Simulation summary

- chromium gallium carbide (Cr2GaC) (R-3m, #166): r²SCAN+SOC orbital moments (spins along c, Cr) -0.010 μB, orbital moments (spins along c, Ga) -0.002 μB, orbital moments (spins along a, Cr) -0.011 μB, orbital moments (spins along a, Ga) 0.000 μB